Simulation summary

r2SCAN meta-GGA run on ZrNb3N4 [Pm-3m] finished: width of the hyperbolic energy window = 0.00 eV, C* (CIE L*C*h) = 10, L* value = 94, a* (redness/greenness) = -1, b* (yellowness/blueness) = 10, minimum ħω_p over polarizations = 9.18 eV
r2SCAN meta-GGA run on Cu2Er2Pb [Cmmm] finished: width of the hyperbolic energy window = 0.00 eV, C* (CIE L*C*h) = 6, L* value = 73.7, a* (redness/greenness) = 5, b* (yellowness/blueness) = -3, minimum ħω_p over polarizations = 3.48 eV